Calculated properties

When Ge3CSi6 (Cm) is calculated with AM05 (remark: doubtful: it includes the strain energy of another functional's geometry), the energy of mixing from Ge2Si3 and C2Si3 in the Cm structure is 50.46 meV/atom.